Simulation summary

hafnia (Pca2₁, No. 29), Zr_Hf–N_O pair, charge 0, spin 1/2, on the O site with 3 Hf at a mean 2.10 Å, about C1 symmetry, nucleus: O with 4 Hf at 2.13 to 2.24 Å, 2.78 Å from the atom with the most spin by hybrid DFT (HSE06) (remark: the electron may be partly the host's own) -> oxygen-17 hyperfine interaction tensor eigenvalue closest to zero -6.42 MHz, principal component of A(¹⁷O) with the second-largest magnitude -6.49 MHz, ¹⁷O A-tensor eigenvalue of largest magnitude -18.9 MHz, core-polarisation term of the isotropic ¹⁷O HFCC 3.10 MHz
monoclinic zirconium dioxide (P2₁/c, No. 14), Mn_Zr, charge +1, spin 2, about C1 symmetry, nucleus: O with 1 Mn at 2.05 Å and 3 Zr at 2.16 to 2.48 Å, 2.05 Å from the atom with the most spin by hybrid DFT (HSE06) -> oxygen-17 hyperfine interaction tensor eigenvalue closest to zero -1.43 MHz, principal component of A(¹⁷O) with the second-largest magnitude -1.85 MHz, ¹⁷O A-tensor eigenvalue of largest magnitude 4.07 MHz, core-polarisation term of the isotropic ¹⁷O HFCC -0.58 MHz
alpha-aluminum oxide (R3̄c, No. 167), Zn_Al–C_O pair, charge +2, spin 1/2, about C1 symmetry, nucleus: O with 4 Al at 1.84 to 1.97 Å, 2.62 Å from the atom with the most spin by hybrid DFT (HSE06) -> oxygen-17 hyperfine interaction tensor eigenvalue closest to zero -6.02 MHz, principal component of A(¹⁷O) with the second-largest magnitude -6.19 MHz, ¹⁷O A-tensor eigenvalue of largest magnitude -20.5 MHz, core-polarisation term of the isotropic ¹⁷O HFCC 3.53 MHz